Computed values

NH$_{2}$/H-terminated AlN(10$\bar{1}$0) (one NH$_{2}$ on each surface Al, one H on each surface N), band of the antisymmetric Hf-N stretch of NH2 bonded to Hf (2 modes per cell) at the reacting site before the step N-H* + N-Hf(NH2)3* → (N)2Hf(NH2)2* + NH3 (earlier: HfCl4 binds at N-H and loses Cl as HCl, then NH3 replaces the grafted group's Cl with NH2, releasing HCl (three times)), computational cell 0.9 nm² in area
functional: PBEsol
remark: another conformer than in r2SCAN+rVV10; less sure, as it couples to atoms that were held
harmonic wavenumber (intensity-weighted mean): 542 cm-1

subsurface interstitial F in stepped Rh(211), most favorable subsurface site in the top 2.15 Å for the most weakly adsorbed atom at a coverage of 5.6 F atoms per nm² (4 per supercell), the rest left on the surface
functional: r²SCAN+rVV10 on rescaled rev-vdW-DF2 geometries
remark: the same calculation in rev-vdW-DF2 missed its lab check on pure metals; the slab may have a lower magnetic state; metastable, as a structure with a displaced host atom lies lower
energy relative to F on the surface: 4.34 eV

bond-breaking step CH$_{3}$CH$_{2}$I* → C$_{2}$H$_{5}$* + I* on fluorine-precovered ruthenium (0001), 11.8 F nm⁻², slab area 1.02 × 10⁻¹⁴ cm² per cell
functional: RPBE//rev-vdW-DF2
remark: not checked against measurements; the layer rearranges into a higher form than its reference, and a lower one may exist
reaction energy (each species adsorbed separately): 1.08 eV

polar orthorhombic (Pca21) ZrO2 with Sr on 3.12% of the cation sites and Ta on 6.25% of the cation sites, stress-free, one quasi-random Zr29Ta2SrO64 cell, uniform polarization reversal with the polar and spacer layers swapping roles
functional: r2SCAN
remark: not checked against measurements
switching barrier: 35.7 meV per formula unit
energy of the reversed state relative to the start, with the dopants left in place: -0.1 meV per formula unit
spontaneous polarization (half the charge switched along c): 51.3 μC/cm²

tetragonal (P42/nmc) HfO2 with La on 6.25% of the cation sites and compensating vacancies on 1.56% of the O sites, clamped to the polar phase's (111) plane at +3% biaxial strain, in its own lowest orientation, one quasi-random Hf30La2O63 cell
functional: r²SCAN+rVV10
remark: this method missed its lab check; the tetragonal cell is distorted, and is tetragonal only on average; linear only in small fields
mean static permittivity (at fixed strain): 33.3
static permittivity normal to the film (at fixed strain, with its fourfold axis at about 55° to the film's normal): 22.3
lowest principal static permittivity (at fixed strain): 19.8
middle principal static permittivity (at fixed strain): 24.3
highest principal static permittivity (at fixed strain): 55.7

monoclinic HfO2 (P21/c), Tc on Hf's site, charge +1, spin 1, about C1 symmetry, nucleus: Tc with 7 O at 1.93 to 2.15 Å, part of the defect and with the most spin
functional: r²SCAN on HSE06 geometries
remark: transition-metal guests' couplings missed their lab check; the orbital term is left out, and may be large
isotropic ⁹⁹Tc hyperfine coupling a: -313 MHz
axial ⁹⁹Tc hyperfine coupling b (A∥ = a + 2b): 35.4 MHz

single Ar atom on free-standing 1H-MoSe$_{2}$ (monolayer), O_Se substitutional defect on the upper face, at the TS for diffusion through the layer
functional: HSE06-D3(BJ) on r²SCAN+rVV10 geometries
remark: bonds of the sheet break open; new bonds form within the sheet
net spin moment: 2 μB
calculated gap between the filled and empty levels at Γ (in a periodic sheet of 81 atoms): 1.02 eV

hydrogen-terminated silicon (100)-(2×1) with one hydrogen atom at each end of every dimer, band of the Si-H stretch of SiH bonded to three Si (6 modes per cell) at the reacting site before the step Si-H* + Ru(EtCp)(dmpd) → Si-Ru(EtCp)* + Hdmpd (dmpd = 2,4-dimethylpentadienyl), computational cell 1.2 nm² in area
functional: r²SCAN+rVV10
remark: not checked against measurements
infrared intensity (per cell, field normal to the surface): 110 km/mol

HBr-adsorbed bixbyite Y$_{2}$O$_{3}$(111) (1.5 HBr/nm², initially bare), periodic surface cell, 1.94 nm² in area
functional: RPBE//r²SCAN+rVV10
shift of the vacuum level from the unmodified surface (against the potential deep in the slab): 0.34 eV

O-O-bond-conserving cleavage of the Si-N bond of SiH(OH)$_{2}$-NHSiH$_{3}$ by anionic HO$_{2}$⁻ in water (cluster model of silicon nitride), associative pathway, 3 additional explicit waters, etchant concentration 1 mol/L
functional: LC-ωPBE-D3(BJ)/SMD//B3LYP-D4
remark: this method missed its lab check; the change with temperature is unreliable; ωB97M-V's Si-N barriers are far below those from measured etch rates
log10 of the Eyring rate per bond in s⁻¹ (80 °C, 1 mol/L of etchant): 7.6

protolytic ligand substitution of ScBr₃(g) with (CH₃)₂NNH₂(g) that produces Sc(CH₃N(CH₃)NH)Br₂(g) and releases HBr(g)
functional: ωB97M-V//ωB97X-D3(BJ)
remark: this method missed its lab check on transition metals' reaction enthalpies
reaction enthalpy at 298 K: 5.6 kJ/mol
Gibbs energy of reaction at 100 °C and 1 bar: 13.9 kJ/mol
Gibbs energy of reaction at 200 °C and 1 bar: 16.1 kJ/mol
Gibbs energy of reaction at 300 °C and 1 bar: 18.0 kJ/mol
Gibbs energy of reaction at 400 °C and 1 bar: 19.8 kJ/mol

amorphous indium-gallium oxide (2:1 In:Ga), O atom (neighbours Ga at 2.10 Å (which has 5 O), In at 2.13 Å (6 O), In at 2.15 Å (6 O), In at 2.22 Å (6 O)), quenched sample no. 5, free of defects, convolved with a 1 eV broadening function, energies calibrated on the observed peak of ZnO
functional: r²SCAN with a full core hole
remark: not checked against measurements; a learned potential made the glass
peak cross-section of the O K-edge absorption (1st of 3 peaks): 1.23 Mb
peak cross-section of the O K-edge absorption (2nd of 3 peaks): 0.77 Mb
peak cross-section of the O K-edge absorption (3rd of 3 peaks): 0.77 Mb

rhombohedral BaTiO3 (R3m), Pd on Ti's site, in the growth that favours it most, with chemical potentials relative to the elements of -0.08 eV for Pd and -8.65 eV for Ti
functional: r²SCAN with HSE06 band edges
remark: not converged with the cell's size; a lower state may be missing; not checked against measurements
formation energy with Fermi level at valence band top (charge -4): 12.05 eV

zinc blende AlN co-doped with 8.33% Be and 8.33% Hf on the cation sites, fully relaxed Al$_{40}$Be$_{4}$Hf$_{4}$N$_{48}$ supercell, one special quasi-random structure
functional: PBEsol
remark: not checked against measurements
energy relative to the wurtzite phase: 40.9 meV per formula unit

h-boron nitride (P6$_{3}$/mmc), substitutional Mg on the B site next to a N-on-B antisite defect, at the measured lattice, charge +1, atom: N with 2 B at 1.37 to 1.39 Å and 1 Mg at 1.88 Å, 1.6 Å from the defect
functional: r²SCAN ΔSCF
remark: such values missed their lab check
core-level N 1s binding-energy shift (relative to the perfect crystal): -1.82 eV
initial-state part of the N 1s shift (relative to the perfect crystal): -1.77 eV
final-state (screening) part of the N 1s shift (relative to the perfect crystal): -0.05 eV

the reaction CCHCC* → CCCC* + H* on Al/Ru-terminated RuAl(110)
functional: optB88-vdW//rev-vdW-DF2
remark: not checked against measurements
reaction energy (each species adsorbed separately): 0.24 eV

amorphous oxide with a metal composition of In:Ga:Zn = 2:1:3, O atom (of a hydroxyl; neighbours Zn at 2.01 Å (which has 4 O), In at 2.24 Å (4 O); H at 0.977 Å; 0.98 Å from the defect) at interstitial H (charge -1; as a hydroxyl; nearest metals Zn at 2.5 Å, In at 2.7 Å, Zn at 2.7 Å, Zn at 2.8 Å and In at 3.1 Å)
functional: HSE06 on r²SCAN geometries
remark: such values missed their lab check; a learned potential made the glass; metals trap two of the electrons, and in HSE06 such forms are almost never as stable as charge +1; includes a lasting rearrangement of the glass
quadrupole coupling C_Q of ¹⁷O: -5.64 MHz
field-gradient asymmetry η: 0.05

alpha-quartz SiO2 (P3221), F on O's site next to interstitial H, net spin 1 μB at charge -1 and 0 μB at charge -2
functional: r2SCAN
remark: it has rearranged away from the named sites; one charge is never the lowest (negative U); the pair isn't bound at some charges; such energies were too low in their lab check
vertical photoionization energy (electron release from charge -2): 2.84 eV
vertical emission energy if radiative (hole capture at charge -2): 3.76 eV

thermal W ALD on W(110) with WOF$_{4}$ as precursor and AlH$_{3}$(N(CH$_{3}$)$_{3}$) as co-reactant, doses: 10 Pa for 2 s then 100 Pa for 10 s, with 5 s purges
functional: a mean-field microkinetic model on optB88-vdW//rev-vdW-DF2 (worse than guessing on published processes)
remark: this model missed its lab check; saturation is unsure, as dense layers rebuild the surface; the cycles deposit an excess of the co-reactant's metal, off the film's composition, with solid C favoured; the co-reactant alone keeps depositing its own metal
net W growth per cycle (400 °C): 7.2 atoms/nm²

SiO2 on Si0.75Ge0.25(001) strained to Si, Si dangling bond (backed by two Si and one Ge, a model of the Pb1 centre) near the interface, 1.0 Å into the Si0.75Ge0.25 from interface 1, total charge 0, reaction: Si• + H2S → Si-SH + H
functional: RPBE + transition-state theory with a kT/h prefactor
remark: one path at one site in one model; an end point may not be fully relaxed; not checked against measurements
log10 of the zero-point-corrected forward rate per second (at 125 °C): -7.8
log10 of the zero-point-corrected forward rate per second (at 400 °C): 0.9

solid Hf(C15H39N4Si3)(NHtBu) (C15H39N4Si3 has SMILES C[Si](C)(C)[N-]CCN(CC[N-][Si](C)(C)C)CC[N-][Si](C)(C)C), molecular crystal, space group Cc, 2 formula units per primitive cell, hypothetical packing copied from the Zr analogue, an ordered model of a disordered crystal
functional: rev-vdW-DF2
remark: this method missed its lab check on differences between like compounds; melting and decomposition are ignored; this method overstates metal-organics' vapor pressures, on average over tenfold; this functional's sublimation energies depend on the pseudopotentials
log10 of the vapor pressure in Pa (25 °C): -6.7
log10 of the vapor pressure in Pa (150 °C): 0.4
log10 of the vapor pressure in Pa (200 °C): 2.2
log10 of the vapor pressure in Pa (250 °C): 3.6
sublimation temperature at a vapor pressure of 1 Torr: 471 K

gaseous MoCl4(OtBu), name: (tert-butoxo)tetrachloromolybdenum
functional: binary-encounter-Bethe (BEB) theory on Hartree-Fock orbitals with an ωB97M-V threshold
remark: not checked against measurements; its ionization threshold is unsure
total electron-impact ionization cross section at 10 eV: 0.0810 Å²

fluorinated α-Al$_{2}$O$_{3}$(1$\bar{1}$02) with 8.2 terminal F and 8.2 bridging F per nm², recoil ejection of AlF from the surface, outward normal recoil direction for the entire AlF unit, held by 3 Al-O and 2 Al-F bonds to the surface, Al 1.57 Å below the uppermost atom, 1.22 nm² slab at 0 K
functional: r²SCAN molecular dynamics
remark: not checked against measurements; the fragment may still share charge with the slab where its flight was stopped; the threshold for a recoil of one of its atoms alone could be quite different
threshold recoil energy: 15.2 eV
ratio of the threshold recoil energy to the frozen-atom removal energy: 1.37

bare Ir(111), band of the Mo-O stretch of O bonded to Mo (one mode per cell) at the reacting site after the step MoO2Cl* → MoO2* + Cl* (earlier: MoO2Cl2 dissociates at its bond to Cl), 1.0 nm² cell
functional: rev-vdW-DF2
remark: not checked against measurements; the product may have lower forms
infrared intensity (per cell, field normal to the surface): 76 km/mol

dinickel silicide (Ni$_{2}$Si) (Pnma), Ru diffusion by exchange with a vacancy, Ni-substitutional, in a pair with V_Ni, axes chosen so that c > a > b
functional: RPBE on r²SCAN geometries
remark: not checked against measurements
solute-vacancy binding energy (positive if they attract): 0.10 eV

LaF3(0001), ligand transfer F* + SiHCl(CH3)2 → H* + SiFCl(CH3)2, which hands H to a top La atom (originally bonded to 9 F), 1.33 nm² cell
functional: RPBE//r²SCAN+rVV10
remark: not checked against measurements
adsorption energy before reaction (negative if bound): 0.38 eV
reaction energy (from the separated reactants to the separated products): 0.98 eV
reaction energy (from the separated reactants to the adsorbed products, before desorption): 1.08 eV
desorption energy of the gaseous product: -0.09 eV

GaN(10-10), with one F on each top Ga and one H on each top N, N atom (in C8H25HfN4; bonded to H, 2 C and Hf; donating an H bond to N) of reacted Hf(NMe2)4 (turned into C8H25HfN4 (with H from the slab, on F)), θ = 1.01 nm⁻²
functional: r²SCAN ΔSCF on r²SCAN+rVV10 geometries
remark: not checked against measurements; other products may be lower
core-level N 1s binding-energy shift (relative to N bonded to 2 C and Hf in gaseous Hf(NMe2)4): 2.44 eV
initial-state part of the N 1s shift (relative to N bonded to 2 C and Hf in gaseous Hf(NMe2)4): 3.00 eV
final-state (screening) part of the N 1s shift (relative to N bonded to 2 C and Hf in gaseous Hf(NMe2)4): -0.56 eV

a-Al$_{2}$SiO$_{5}$, reaction Si-O + H2 → Si-H + H-O of one molecule with one Si-O bond, at a representative 1.64 Å Si–O bond, with the attacked Si coordinated by 4 O, and the leaving O by 1 Si and 2 Al at 128° and 132° to that bond
functional: PBE0-D3(BJ) on r²SCAN+rVV10 geometries
remark: barely checked against measurements; a learned potential made the glass; other bonds change too; probably about 0.2 eV too low, to judge by coupled cluster on molecules; the search is unsure in glasses with a metal
transition-state energy (relative to the free gas and the empty glass): 2.71 eV
activation barrier (from the molecule's lowest state beside the bond): 2.66 eV

a-WO$_{3}$, reaction W-O + H2O → W-OH + H-O of one molecule with one W-O bond, for cleavage of one 1.76 Å bond selected for a low transition-state energy, where the attacked W has 5 O neighbors and the departing O has 2 W neighbors, with an W–O–W angle of 126°
functional: PBE0-D3(BJ) on r²SCAN+rVV10 geometries
remark: the same calculation in r2SCAN+rVV10 missed its lab check on reaction energies; a learned potential made the glass; other bonds change too; its cells are open ones, with large voids; the search is unsure in glasses with a metal
reaction energy (from the free gas and the empty glass, negative if favourable): -0.89 eV

amorphous In-Zn oxide (In:Zn = 2:1), In atom (neighbours O at 2.09, 2.11, 2.11, 2.16 and 2.36 Å; H at 1.98 Å; nearest metal Zn at 3.31 Å; 1.95 Å from the defect) at an O vacancy holding one H (charge +1; as H on metal; the missing O was bonded to 3 In and 1 Zn; nearest metals In at 1.9 Å, In at 2.3 Å, In at 2.3 Å, Zn at 2.7 Å and In at 3.3 Å)
functional: LAK on r²SCAN geometries
remark: such values missed their lab check, which had only other elements; a learned potential made the glass; the sign means little, as η is near 1
quadrupole coupling C_Q of ¹¹⁵In: -132 MHz
field-gradient asymmetry η: 0.99

(110) surface of germanium with every outermost atom terminated by a single fluorine atom, etch step (*Ge)(*GeF)2GeF + H2O(g) → (*Ge)(*GeF)2Ge(OH) + HF(g) (H2O replacing F), simulation box with 1.36 nm² in-plane area
functional: r²SCAN+rVV10
length of the new Ge-O bond in the product: 1.76 Å

amorphous indium-gallium oxide (1:2 In:Ga), Ga atom (bonded to 4 O; 3.11 Å from the defect) at interstitial H (charge +1; as a hydroxyl; nearest metals Ga at 2.4 Å, In at 2.6 Å, In at 2.7 Å, In at 2.9 Å and Ga at 3.1 Å)
functional: HSE06 on r²SCAN geometries
remark: such values missed their lab check; a learned potential made the glass
quadrupole coupling C_Q of ⁷¹Ga: -25.2 MHz